Os2Ac3O10 in C2/m, monoclinic
functional: r2SCAN
Ac 6d orbital occupancy per atom: 1.0
normalized first moment of the occupied Ac 6d projected density of states about EF: -3.99 eV
Ac 5f orbital occupancy per atom: 0.4
normalized first moment of the occupied Ac 5f projected density of states about EF: -3.46 eV
Os 5d orbital occupancy per atom: 5.2
normalized first moment of the occupied Os 5d projected density of states about EF: -5.32 eV

Ag7RbBr12 in Im-3, cubic
functional: r2SCAN+rVV10
Rb 4p orbital occupancy per atom: 6.0
normalized first moment of the occupied Rb 4p projected density of states about EF: -10.05 eV
Ag 4d orbital occupancy per atom: 9.7
normalized first moment of the occupied Ag 4d projected density of states about EF: -3.31 eV
Br 4p orbital occupancy per atom: 5.5
normalized first moment of the occupied Br 4p projected density of states about EF: -2.62 eV